Calculated properties

| formula | case | method | highest local vibrational mode (LVM) frequency with only this atom allowed to move [cm^-1] | Einstein wavenumber along the intermediate principal axis (all other atoms fixed) [cm^-1] | Einstein wavenumber along the softest principal axis (all other atoms fixed) [cm^-1] |
|---|---|---|---|---|---|
| monoclinic hafnia | N–N complex (N_i–N_i), charge 0, C1 symmetry, atom: one of the defect's two N, with 1 N and 3 Hf as neighbours | r2SCAN meta-GGA | 1505 | 554 | 320 |
| wurtzite gallium nitride | Al–F complex (Al_Ga–F_i), charge +1, Cs symmetry, atom: the defect's F, with 1 N and 1 Al as neighbours | r2SCAN meta-GGA | 619 | 256 | 120 |